First-principles data

Calculations on an O atom (bonded to 1 In, 1 Ga and 2 Zn at 1.89 to 2.22 Å) in amorphous InGaZnO4 (cooled at 270 K/ps) (defect-free, quenched sample 6) with r2SCAN (remark: such values missed their lab check; a learned potential made the glass) yield a NQCC C_Q for ¹⁷O of 3.04 MHz and a quadrupole asymmetry parameter η of 0.65.